crystal & space group & case & functional & result \\
\hline
Ga2AlN3 & P3m1 & - & PBEsol & lowest optical phonon at the zone centre (negative if imaginary) 121.5 cm⁻¹; mean lattice thermal conductivity at 300 K 129.4 W/(m K); lattice thermal conductivity across the c axis at 300 K 146.2 W/(m K); lattice thermal conductivity along the c axis at 300 K 95.83 W/(m K); mean lattice thermal conductivity at 300 K with a single isotope of each element 143.6 W/(m K) \\
Au$_2$AgZn & P4/mmm & at p = 12 GPa & HSE06 & lowest optical phonon at the zone centre (negative if imaginary) 77.54 cm⁻¹ \\